First-principles data

orthorhombic CdHgS₂ [Pmc2₁, no. 26], (010) surface plane, film thickness 7.2 Å; DFT (PBEsol); γ_surf: 0.22 J/m2
monoclinic IrInO₄ [P2₁/c, no. 14], (001) surface plane, film thickness 10.5 Å; r²SCAN+SOC (remark: doubtful: it includes the strain energy of another functional's geometry); γ_surf: 1.50 J/m2
BaCoSi [P4/nmm], (100) surface, 7.8 Å film; DFT (r2SCAN); γ_surf: 0.95 J/m2
hexagonal Hf₄AuC₂P [P-6m2, no. 187], (11-20) surface plane, film thickness 6.6 Å; DFT (r2SCAN); γ_surf: 2.26 J/m2
BaPdAg2Ga4 [R-3m], (10-10) surface, 6.3 Å film; MACE-MPA-0 (machine-learned potential); γ_surf: 0.68 J/m2
tetragonal ScGeSe [P4/nmm, no. 129], (100) surface plane, film thickness 7.3 Å; N12 (remark: doubtful: it includes the strain energy of another functional's geometry); γ_surf: 0.92 J/m2
orthorhombic MnZn₂N₃ [Cmc2₁, no. 36], (100) surface plane, film thickness 9.4 Å; MACE-MPA-0 (machine-learned potential) (remark: not the ground state); γ_surf: 0.82 J/m2
monoclinic Pd₈Au₂Te [C2/m, no. 12], (100) surface plane, film thickness 20.6 Å; DFT (PBEsol); γ_surf: 1.79 J/m2